GGA-PBE gives the (001) surface of NaCl-type CdS (10.8-Å-thick slab) a CBM depth below vacuum of 4.74 eV. In the lab, CdS (P63mc) shows an electron affinity of 4.5 eV (n-type). DFT-LDA predicts that the (101) surface of Pb₂Pd [I4/mcm, No. 140] (4.4-Å-thick slab) has a γ_surf of 0.79 J m-2. r²SCAN predicts that the point defect Cr_Fe in Fe₂MnO₄ [I4₁/amd, No. 141] (1 out of 8) has a total spin moment per cell of 18 μB and a maximum spin magnetic moment on a single atom of 4.172 μB. GGA-PBEsol gives a (11-20) film of MgSe (about 8 Å thick) a CBM depth below vacuum of 3.45 eV. GGA-PBE predicts that the (112̄0) surface of δ-WN (8.5-Å-thick slab) has a D(E) averaged from about 0.2 eV below to about 0.2 eV above E_F of 0.514 states/eV per atom. DFT-LDA gives alpha-ThSi₂ a D(E) averaged from about 0.4 eV below to about 0.4 eV above E_F of 0.699 states/eV per atom. GFN1-xTB (tight binding) predicts that AlGa₃In₂As₃P₃ [Cm, No. 8] has a mean atomic volume of 23.5 Å3/atom. GGA-PBEsol predicts that the (100) surface of Zn₃SeTe₂ [Imm2, No. 44] (8.4-Å-thick slab) has a γ_surf of 0.34 J m-2. GGA-PBE predicts that the (110) surface of zinc-blende ZnO (11.5-Å-thick slab) has a mean nearest-neighbour distance of 1.961 Å, a film thickness (nucleus to nucleus) of 9.832 Å and a shortest nearest-neighbor distance of 1.878 Å. GGA-PBE predicts that the (100) surface of polar orthorhombic ZrO₂ (10.5-Å-thick slab) (remark: doubtful: a label or description may not fit the structure that was computed) has a CBM depth below vacuum of 3.70 eV. In experiments on ZrO2 (phase not stated), the electron affinity is 2.07 eV. DFT-LDA gives PbGePBr [Pmn2₁, No. 31] a harmonic mean of the directional hole effective masses of 0.377 m0. HSE06@PBE gives the (112̄0) surface of AlInO₃ [R3c, No. 161] (7.7-Å-thick slab) an E_vac − E_VBM of 7.82 eV. PW91 gives the (112̄0) surface of Ni₂Ge [P6₃/mmc, No. 194] (7.9-Å-thick slab) an E_vac − E_F of 4.75 eV. DFT-LDA predicts that the point defect Ga_Al (4-fold site) in theta-Al₂O₃ (1 out of 12) has a substitution energy E_sub of 2.92 eV. GGA-PBE gives the (112̄0) surface of AlGaSb₂ [R3m, No. 160] (4.4-Å-thick slab) a γ_surf of 0.41 J m-2. GGA-PBEsol predicts that the (001) surface of In [Fm-3m] (12.0 Å film) has an E_vac − E_F of 3.99 eV. In experiments on In (I4/mmm), the work function is 4.1 eV.